{"formula": "SiICH3 adsorbed on Si-terminated ZrSi2(021) (axes c < a < b)", "xc": "optB88-vdW//rev-vdW-DF2", "remark": "the same calculation in rev-vdW-DF2 missed its lab check", "formation energy ΔEf with respect to gaseous CH₄, SiH₄, HI and H₂ [eV]": -1.53}